| Crystal | Space group | System | Theory | Remark | Result |
|---|---|---|---|---|---|
| In4Ga2P5As | Pm | neutral P vacancy (site 5 of 5), 24-atom cell, from the pure elements | SevenNet-0 (machine-learned potential) | - | formation energy 1.51 eV |
| ZrRhAg2 | I4/mmm | (100) surface, 5.7 Å film | HSEsol | - | work function 4.44 eV |
| Ru3Ni2Al5 | P2/m | - | LDA | - | density of states within about 0.4 eV of the Fermi level 0.311 states/eV per atom |
| RbH<sub>3</sub>O<sub>2</sub> | #36 | point defect Cs<sub>Rb</sub>, sublattice concentration 1/6 | LAK | doubtful: it includes the strain energy of another functional's geometry | substitution energy 0.09 eV |
| FeTeO<sub>3</sub>F(001) | #14 | 18.5 Å thin film | r²SCAN | not the ground state | largest spin moment on one atom 4.047 μB |
| HfPd12In3 | P4/mmm | Li substituting for Pd (site 2 of 5), 1 in 24 | HSE06 | - | density of states within about 0.4 eV of the Fermi level 0.293 states/eV per atom |
| Li2TiN2 | P-3m1 | - | HSE12s | - | theoretical band gap 2.09 eV |
| CsRbHOCl(010) | #8 | 6.5 Å thin film | r²SCAN | - | surface energy 0.32 J/m² |
| Pb6SnSe7 | C2/m | - | vdW-DF-C09 | - | theoretical widest gap near the Fermi level 0.297 eV; theoretical gap between filled and empty levels 0.297 eV |
| Co<sub>2</sub>Hf<sub>3</sub>Si<sub>4</sub> | #12 | neutral point defect Co<sub>Si</sub> (3-fold site), 27 atoms/cell | r²SCAN | - | mean outward shift of the defect site's first shell of neighbours 0.005 Å; largest shift of a host atom 0.082 Å |
| ZnCo2B | P21/m, monoclinic | - | HSE06 | - | density of states within about 0.4 eV of the Fermi level 0.355 states/eV per atom |
| Ba<sub>6</sub>Zn<sub>6</sub>Ge<sub>3</sub>Sn<sub>2</sub>Si | #189 | - | GGA-PBEsol | - | volume 27.9 Å³ per atom |
| MnVCo4Sn6 | Immm | - | SevenNet-0 (machine-learned potential) | - | bulk modulus 129 GPa |
| CuC<sub>4</sub>N<sub>2</sub>H<sub>4</sub>Cl<sub>2</sub> | - | free-standing 2D crystal | r²SCAN | - | largest spin moment on one atom 0.609 μB |
| YAuOSe | Cmme | S substituting for O, 1 in 8 | GGA-PBEsol | - | theoretical widest gap near the Fermi level 0.510 eV; theoretical gap between filled and empty levels 0.510 eV |
| CsRbH<sub>2</sub>Cl<sub>4</sub>(100) | #97 | 3.6 Å thin film | r²SCAN | - | electron affinity 1.18 eV |